Simulation summary

compound  system  theory  remark  relative energy with respect to the wurtzite phase [meV per formula unit]
Y-doped rocksalt GaN with 33.3% of the cation sites substituted  0 GPa, Ga$_{32}$Y$_{16}$N$_{48}$ quasirandom supercell, single configuration  HSE06 on r²SCAN+rVV10 geometries  the same calculation in r2SCAN+rVV10 missed its lab check  454.9
Y-substituted Al$_{0.75}$Sc$_{0.25}$N in the layered hexagonal phase, kept flat, with Y at 12.5% cation-site occupancy  0 GPa, Al$_{30}$Sc$_{12}$Y$_6$N$_{48}$ quasirandom supercell, single configuration  HSE06 on r²SCAN+rVV10 geometries  not checked against measurements  111.6
rock salt Al0.67Sc0.33N with Hf on 12.5% of the cation sites and compensating vacancies on 4.17% of the cation sites  stress-free, one quasi-random Al24Sc16Hf6N48 cell  HSE06 on r²SCAN+rVV10 geometries  the same calculation in r2SCAN+rVV10 missed its lab check  36.8
In-substituted Al$_{0.67}$Sc$_{0.33}$N in the layered hexagonal phase, kept flat, with In at 4.17% cation-site occupancy  0 GPa, Al$_{30}$Sc$_{16}$In$_2$N$_{48}$ quasirandom supercell, single configuration  r²SCAN+rVV10  not checked against measurements  89.9
La-doped rocksalt Al$_{0.83}$Sc$_{0.17}$N with 2.08% of the cation sites substituted  0 GPa, Al$_{39}$Sc$_8$LaN$_{48}$ quasirandom supercell, single configuration  DFT (LDA)  the same calculation in r2SCAN+rVV10 missed its lab check  165.3
zinc-blende-type GaN alloyed with Zr, with cation-site fractions of 6.25% Zr and 2.08% compensating vacancies  0 GPa, Ga$_{44}$Zr$_3$N$_{48}$ quasirandom supercell, single configuration  DFT-PBEsol  not checked against measurements  20.2
sphalerite-structure GaN:Sb (4.17 at.% of cations)  0 GPa, Ga$_{46}$Sb$_2$N$_{48}$ quasirandom supercell, single configuration  DFT (LDA)  not checked against measurements  15.6
sphalerite-structure GaN:B (12.5 at.% of cations)  0 GPa, Ga$_{42}$B$_6$N$_{48}$ quasirandom supercell, single configuration  DFT (LDA)  not checked against measurements  -2.3